Calculated properties

Au adatom on Zr(0001) / DFT-PBEsol / shortest interatomic distance to Zr at the equilibrium adsorption site (lowest in energy): 2.74 Å / adatom height at the lowest-energy site, relative to the outermost atom of the clean surface: 1.96 Å / adatom local spin magnetic moment, magnitude, by Hirshfeld analysis at the energetically most favourable site: 0.00 μB / E$_{hcp}$ − E$_{fcc}$: 0.113 eV